Compound; Space group; Case; Theory; Remark; Result
Hf-Pd compound Hf2Pd; I4/mmm; (110) facet, 6.9 Å thin film; r2SCAN; -; workfunction 3.97 eV
TaW2Mo2N5 (tantalum tungsten molybdenum nitride); P3m1; -; PBE; -; "unit-cell parameter a 2.893 Å; unit-cell parameter c 14.36 Å"
rock-salt CaS(001); -; 8.5 Å thin film; PW91; -; E_surf 0.43 J/m²
YAl7N8 (yttrium aluminum nitride); Cmmm; -; SCAN; -; "computed largest gap near EF 3.776 eV; computed HOMO-LUMO gap 3.776 eV"
Zr2AlC MAX phase; P63/mmc; point defect S_C, site fraction 1/8; PBE; -; N(E) within ~0.4 eV of EF 0.406 states/eV per atom
WMoS2Te2; P3m1; P substituting for Te (next to 3 W), 1 in 8; PBE; doubtful: it includes the strain energy of another functional's geometry; energy of substitution -0.08 eV
Mg-Bi compound MgBi; -; (11-20)-cut slab, thickness ≈ 9 Å, Cd substituted for the outermost Mg; PBEsol; -; "average nearest-neighbor distance 3.023 Å; distance between the outermost atomic planes 6.908 Å; nearest-neighbour distance from a substitution site to the rest of the slab 2.975 Å"
Ti3Cu2Al; Pmmn; (010) surface, 16.7 Å film; LDA; -; N(E) within ~0.2 eV of EF 0.819 states/eV per atom
ScGe2SbSe5; P3m1; nanosheet, 1L; vdW-DF-C09; doubtful; IP 4.99 eV
Zr3CN2(10-10); P-3m1; 8.5 Å thin film; PBE; -; N(E) within ~0.2 eV of EF 0.324 states/eV per atom
MgSn3O4; I4mm; sheet, 2 layers; LDA; doubtful; IP 4.45 eV
ZnCl2 (zinc chloride); R-3m; nanosheet, 4L; PBE+D3(BJ); -; cleavage energy Ecl 0.22 J/m²
ordered Cd0.5Hg0.5Te; R3m; point defect Sb_Te (next to 3 Cd and 1 Hg), site fraction 1/14; PBE; -; "unit-cell parameter a 4.694 Å; unit-cell parameter c 23.00 Å; doped-site bond distance d_avg, averaged over the 4 nearest neighbours 2.787 Å; relative change in volume per atom -0.499 %"
MgCd3S2Se2; Cm; (010) surface, 4.2 Å film; PBEsol; -; E_vac − E_CBM 3.74 eV
Cu-Al compound CuAl3; C2/m; point defect Cu_Al⁰ (next to 9 Al and 3 Cu), supercell of 48 atoms; LDA; -; N(E) within ~0.4 eV of EF 0.332 states/eV per atom
ordered PtGe0.5Si0.5; -; (100)-cut slab, film thickness ca. 8 Å, Miller indices {110} in the underlying tetragonal lattice, Ta substitution at the outermost Ge positions; PW91; -; workfunction 4.74 eV